1. TiSe2 (titanium selenide) (R-3m, #166), +1.6% (0001) biaxial strain: SOGGA average Fermi velocity 3.501 10⁵ m/s
2. YNbN2 (yttrium niobium nitride) (P3m1, #156), 12% unlike-species pairs, P3m1 ordering: r²SCAN density 7.029 g/cc, average distance from each atom to its closest neighbor 2.285 Å, lattice parameter a 3.230 Å, lattice constant c 21.94 Å
3. SrTeWO6 (P3, #143): r²SCAN Hill shear modulus 26.22 GPa, Young's modulus E in the Hill approximation 67.79 GPa, stiffness matrix element C11 131.2 GPa, stiffness matrix element C12 79.87 GPa, stiffness matrix element C13 28.80 GPa
4. LiFeHfZrO6 (R3, #146): TASK total magnetic moment per atom 0.50 μB/atom